Calculated properties

Q: What does r²SCAN give for the (120) facet of tetragonal tantalum rhenium silicide (Ta<sub>2</sub>ReSi) (space group P4<sub>2</sub>/n)?
A: The surface energy is 2.60 J/m².

Task: estimate the r²SCAN result for the (213) facet of tetragonal barium nickel nitride (BaNi<sub>2</sub>N<sub>2</sub>) (space group I4/mcm).
Answer: surface energy 0.76 J/m²